According to DFT-HSE06, a four-coordinate vacancy with one La neighbor in the polar phase of HfO₂ at a relative chemical potential Δμ(O) of −2 eV has a relaxation energy of the first electron of 1.31 eV, an optical depth of the first electron of 3.46 eV and a correlation energy U of 0.356 eV.